Simulation summary

clean arsenic-terminated silicon (001) surface, 2×1, reaction Ga (adatom) + As (top layer) → Ga (top layer) + As (adatom) (an adatom's exchange into the top layer), 2.36 nm² supercell
functional: RPBE//r2SCAN+rVV10
remark: not checked against measurements
energy barrier: 1.51 eV
reverse activation energy: 1.17 eV